Computed values

glassy InGaZnO4, In atom (bonded to 5 O at 2.08 to 2.30 Å), defect-free, quenched sample 8; HSE06 on r2SCAN geometries (remark: such values missed their lab check, which had only other elements; a learned potential made the glass; the sign means little, as η is near 1); C_Q (e²qQ/h) of ¹¹⁵In: -238 MHz